DFT results

bixbyite Y2O3, F(O)-V(O), charge 0, spin 1/2, about C1 symmetry, nucleus: Y with 5 O at 2.21 to 2.36 Å, 3.88 Å from the atom with the most spin by r2SCAN on HSE06 geometries => site spin magnetisation (Voronoi-cell integration) 0.019 electrons
Si, Zn(Si)-Cr(i), charge -1, spin 5/2, about C3v symmetry, nucleus: Si with 4 Si at 2.36 Å, 4.53 Å from the atom with the most spin, mean of 3 alike by DD-PBE0 on HSE06 geometries => site spin magnetisation (Voronoi-cell integration) 0.010 electrons
solid Fe(C11H19Si)2 (C11H19Si has SMILES CC1(C)C=C[C-]([Si](C)(C)C)C=C1), crystal of discrete molecules packed in P21/c, 8 f.u. in the primitive cell by rev-vdW-DF2 => ρ_calc 1.217 g/cm3, lattice parameter along the unique axis 11.256 Å
Re (#194), stretched along [0001], otherwise unconstrained by RPBE (remark: in r2SCAN the structure is unstable, or nearly so, even before it's strained) => Cauchy stress at 15% tensile strain 49.2 GPa, Cauchy stress at 17.5% tensile strain 51.7 GPa, Cauchy stress at 20% tensile strain 52.8 GPa, Cauchy stress at 22.5% tensile strain 52.3 GPa, Cauchy stress at 25% tensile strain 50.4 GPa
partially F-substituted Ge(100)-(2×1):Cl (one Cl per dimer atom, 4.7 Cl nm⁻² exchanged for F), removal of one surface atom as GeF2(g), 1.28 nm² surface cell by rev-vdW-DF2//r2SCAN+rVV10 (remark: not checked against measurements; an upper bound) => minimum removal energy over the sites sampled, any ligands coming from the surface 1.57 eV
oxygen vacancy near the Al2SiO5/GaN(0001) interface, interface 2 between GaN (N face, (000-1)) and amorphous Al2SiO5, 1.1 Å into the Al2SiO5 by HISS (remark: one site in one model; a metastable level in HSE06; a lower structure may be missing; the same calculation in HSE06 missed its lab check) => thermodynamic charge transition level ε(+2/+1) referenced to the GaN valence band maximum 3.50 eV
rhombohedral LaAlO3 (#167), point defect N(O), net magnetization 0 μB (q = +3), 1 μB (q = +2), metastable geometry for q = +2 by DD-r2SCAN (remark: it has rearranged away from the named sites; one charge is never the lowest (negative U)) => (2+/3+) triple donor level above the valence band 4.88 eV, (2+/3+) triple donor level below the conduction band 1.36 eV
SiI3N(C(CH3)(NCH3))(CH3) adsorbed on Co/Si-terminated CoSi2(110) by optB88-vdW//rev-vdW-DF2 (remark: the same calculation in rev-vdW-DF2 missed its lab check; a lower, chelated state may have been missed; some starts fell apart, so it may be short-lived) => Ead (negative = bound) -1.11 eV, formation energy against CH4(g), NH3(g), SiH4(g), HI(g) and H2(g) 0.59 eV
V_O + NH complex near the a-SiO2/a-InGaZnO4 interface, z = 3.3 Å into amorphous InGaZnO4, with z = 0 at interface 1 by HISS (remark: one site in one model; the passivant doesn't stay bonded at the defect; includes a wider rearrangement of the stack; an unsure charge correction; its depth differs with its charge; the same calculation in HSE06 missed its lab check) => (+6/+4) charge transition level above the VBM of amorphous InGaZnO4 1.74 eV, (+4/+2) charge transition level above the VBM of amorphous InGaZnO4 2.13 eV
WN (#221), point defect O(i), most stable site, O replaces N and kicks it off its lattice site, O bonded to 4 W, displaced N off-lattice by r2SCAN => lowest of the three local vibrational mode energies of O (host atoms fixed) 44 meV, O vibrational energy ħω (middle of three modes, frozen host lattice) 62 meV, highest vibrational mode energy ħω of O (host atoms fixed) 67 meV
planar-constrained hexagonal h-AlN with 8.33% of the cations replaced by Mg and 8.33% by Ge, zero pressure, one Al40Mg4Ge4N48 SQS by r2SCAN (remark: not checked against measurements) => unit-cell dimension a 3.313 Å, lattice parameter c 4.185 Å
amorphous InGaZnO4, reaction Ga-O + H2O → Ga-OH + H-O of one molecule with one Ga-O bond, at one 1.91 Å bond picked for a low transition state, with the attacked Ga bonded to 5 O, and the leaving O to 2 Ga and 1 In at angles of 104° and 105° to the bond by PBE0-D3(BJ) on r2SCAN+rVV10 geometries (remark: a learned potential made the glass; a higher saddle may lie on the way) => calculated Γ-point band gap of the cell at the transition state 3.33 eV